Calculated properties

## ordered In0.25Al0.75As (P-43m, No. 215), Co dopant on an Al site, ordered alloy
HSE results
distance from the Co atom to its nearest neighbour, As (charge +1): 2.43 Å
displacement of the Co atom from the lattice site (charge +1): 0.00 Å
distance from the Co atom to its nearest neighbour, As (charge 0): 2.44 Å
displacement of the Co atom from the lattice site (charge 0): 0.00 Å
distance from the Co atom to its nearest neighbour, As (charge -1): 2.45 Å
displacement of the Co atom from the lattice site (charge -1): 0.00 Å